Simulation summary

TiSnS4 [P2_1/c, #14], (010) slab, film thickness 9.2 Å; N12; CBM depth below vacuum: 4.8 eV
CaBiS2Cl [C2/m, #12], (100) slab, film thickness 13.2 Å; BEEF-vdW; CBM depth below vacuum: 4.3 eV
monoclinic ZrO2 [P2_1/c, #14], (110) slab, film thickness 10.9 Å; optB88-vdW; CBM depth below vacuum: 2.3 eV; vs experimental value: ZrO2 (phase not stated): electron affinity = 2.5 eV
α-CsReO4 [I41/amd], (001) surface, 14.7 Å film; PBEsol; CBM depth below vacuum: 3.4 eV
InGaAsSb [P3m1, #156], (11-20) slab, film thickness 4.3 Å; optB88-vdW; CBM depth below vacuum: 3.7 eV
InGaAlP3 [Cmc2_1, #36], (110) slab, film thickness 3.9 Å; r2SCAN+D3(BJ); CBM depth below vacuum: 3.4 eV
Cu2SnCl6, Au-for-Cu substitution in a sheet, 1/8 substitution; HSE06; CBM depth below vacuum: 4.6 eV
Si2Se [Cmcm, #63], two-dimensional (2D) nanosheet, layer count 1; r2SCAN+rVV10; CBM depth below vacuum: 4.7 eV